Simulation summary

a Si dangling bond (backed by three Si) near the interface of SiO2 on Si(001) (model 3), 0.8 Å into the Si from interface 2, total charge -1, reaction: Si-H + H in a bond of the channel → bare Si + H2 | r²SCAN (remark: one path at one site in one model; the bonds that change differ from those named; the products have a lower arrangement; the same calculation in HSE06 missed its lab check) | energy of the final state relative to the neutral dangling bond alone, H2 in the gas and an electron at the conduction edge of Si: 0.58 eV
a-InGaZnO4 (low density, 5.53 g/cc), O atom (bonded to 1 In, 1 Ga and 1 Zn; 2.68 Å from the defect) at an O vacancy (charge +2; the missing O was bonded to 1 In, 2 Ga and 1 Zn; nearest metals Ga at 2.1 Å, Ga at 2.2 Å, In at 2.5 Å, Zn at 2.8 Å and Ga at 3.7 Å) | LAK on r²SCAN geometries (remark: such values missed their lab check; a learned potential made the glass) | ¹⁷O C_Q: 4.04 MHz
Ia-3 In2O3 containing 1.9×10²¹ Ge atoms/cm³ in place of 6.25% of the In atoms, periodically repeated neutral dopants, site with 6 O neighbors and point symmetry -3, r2SCAN lattice constants of the pristine host, no SOC | r²SCAN (remark: not checked against measurements; another form is close in energy, and other methods may prefer it) | no. of mobile electrons per dopant atom: 1
nickel monosilicide in Pnma, shear displacement by [010] across the (101) plane, cut between planes with d = 1.36 Å, axes chosen so that c > a > b | PBEsol on r²SCAN geometries (remark: not checked against measurements) | γus (normal and lateral relaxation): 1444 mJ/m²